HSE06 ΔSCF on r2SCAN+rVV10 geometries gives a surface Hf atom (bonded to 4 F and 4 O; 2.2 Å below the adsorbate-free surface's top heavy atom; one of 2 alike) beside intact adsorbed benzotriazole on monoclinic HfO2 (-111) surface after fluorination (18.3 × 10¹⁴ F atoms/cm²) (coverage 0.76 per nm²) (remark: its lab check passed, but had no case like this; the surface is metastable, as it has a lower form; its calibration, in a metal, may not carry over; a bond of the surface opens; less sure for a transition metal in a compound) a core-level Hf 4f7/2 binding energy (from the vacuum level of the adsorbate-free surface, calibrated to one measured line) of 24.81 eV.